Simulation summary

1. Zr2TaNbN4 (zirconium tantalum niobium nitride) (No. 25), -1% equibiaxial strain in (001): r2SCAN+rVV10 electronic DOS in a window of about ±0.2 eV centered on the Fermi energy 0.302 states/eV per atom